{"compound": "Ge_Ga substituent at a Ga dangling-bond site with three N back-bonds near the SiO2/polar-GaN interfaces", "system": "at a depth of 0.6 Å in GaN, measured from interface 1 between its Ga face (0001) and SiO2", "method": "HISS", "remark": "one site in one model; the same calculation in HSE06 missed its lab check", "energy of the +1/0 transition level relative to the valence-band edge of GaN [eV]": 2.23}
{"compound": "N_O defect near the Al2O3-on-GaN(0001) interface", "system": "a-Al2O3 on Ga-face GaN(0001), interface 1, 1.1 Å into the a-Al2O3, 2 Al + 1 Ga neighbours", "method": "HISS", "remark": "one site in one model; one charge is only metastable; the glass itself may hold the carrier; includes a wider rearrangement of the stack; not converged with the cell's size; the same calculation in HSE06 missed its lab check", "energy of the +5/+4 transition level relative to the valence-band edge of GaN [eV]": -0.71}
{"compound": "V_N near the Al2SiO5/GaN(0001) interface", "system": "interface 2: N-polar GaN(000-1) against Al2SiO5, site 6.2 Å into GaN with 4 Ga neighbours", "method": "TASK", "remark": "one site in one model; one charge is only metastable; the same calculation in HSE06 missed its lab check", "energy of the +3/+1 transition level relative to the valence-band edge of GaN [eV]": -0.11, "energy of the +2/+1 transition level relative to the valence-band edge of GaN [eV]": -0.22}
{"compound": "H_i near the Si3N4/GaN(1-100) interface", "system": "0.0 Å into GaN from interface 2, bonded to 1 N in charge state +1 and to 1 Si in charge state -1", "method": "HSE06 hybrid DFT", "remark": "one site in one model; a metastable level; the defect moves or rebonds away from this site; the H stays a proton, with its electrons on the stack's own atoms; its depth differs with its charge; this method missed its lab check", "energy of the 0/-1 transition level relative to the valence-band edge of GaN [eV]": 2.85, "Ec − E(0/-1), GaN [eV]": 0.36, "ε(0/-1) − E_VBM, a-Si3N4 [eV]": 1.83, "CTL (0/-1) depth below the a-Si3N4 CBM [eV]": 2.61}